GaMg14Sn (space group Amm2, orthorhombic), neutral H at an interstitial site (H_i), 32-atom supercell, elemental reference states by r2SCAN → energy of formation 0.3 eV